First-principles data

| crystal | space group | theory | remark | formation enthalpy [eV atom⁻¹] |
|---|---|---|---|---|
| AlGaO3 | #6 | DFT (LDA) | doubtful: it includes the strain energy of another functional's geometry | -2.67 |